First-principles data

Mg2ZrCo9 (space group R-3m); DFT-r2SCAN; average QTAIM charge of Mg 1.58 e; average QTAIM charge of Zr 1.63 e; average QTAIM charge of Co -0.53 e
Ni3ZnSi2 (space group P6/mmm); DFT-r2SCAN; real part of the dielectric function at 633 nm -10; imaginary relative permittivity (2nk) at 633 nm 22
CaPd4Ag (space group F-43m); DFT-r2SCAN; elastic shear modulus 46.5 GPa; tensile modulus 124 GPa; Poisson's ratio ν 0.33; density ρ 9.01 g cm⁻³; bulk modulus of elasticity 120 GPa; universal anisotropy factor A_U 0.23
Ti2Ga (space group Cmcm, orthorhombic); DFT-r2SCAN (remark: metallic, and in good metals electrons carry most of the heat); K/G 1.88; speed of sound (longitudinal) 5.89 km/s; sound velocity v_T (shear mode) 3.28 km/s; mean sound velocity v_m 3.66 km/s; T_D 429 K; theoretical minimum κ_L 1.1 W/(m K)
Al2CTe (space group I-42d, tetragonal); r²SCAN shifted to the HSE06 gap; refractive index perpendicular to the c axis at 589 nm 3.14; RI at 589 nm (along c) 2.95
ScTiC2 (space group P63/mmc); DFT-r2SCAN; bulk modulus B_0 196 GPa
AgAu2GeTe4 (space group I-42m); r²SCAN+rVV10; Ge–Te nearest-neighbor distance 2.64 Å; Au–Te nearest-neighbor distance 2.69 Å; Ag–Te nearest-neighbor distance 2.75 Å
FePS (space group Pmn21, orthorhombic); DFT-r2SCAN; elastic shear modulus 131 GPa; tensile modulus 304 GPa; Poisson's ratio ν 0.16; density ρ 4.90 g cm⁻³; bulk modulus of elasticity 146 GPa; universal anisotropy factor A_U 0.63; vs measured: FePS (arsenopyrite type, P21/c): density = 4.84 g/cm³ (298 K, X-ray density)